compound  space group  functional  result
cubic In2V2O7  Fd-3m  r2SCAN+U  density 6.18 g/cm³; energy above competing phases 69 meV/atom
tetragonal Mg2Cd3Se5  I-4m2  DFT-r2SCAN  density 4.67 g/cm³; energy above competing phases 4 meV/atom; cohesive energy 2.97 eV/atom
monoclinic CuBSeS  Cc  r2SCAN+rVV10  density 5.04 g/cm³; energy above competing phases 27 meV/atom; cohesive energy 4.36 eV/atom
hexagonal Pt2SnBi  P-6m2  DFT-r2SCAN  density 13.78 g/cm³; energy above competing phases 26 meV/atom; cohesive energy 4.62 eV/atom; states at Fermi level 0.36 per eV per atom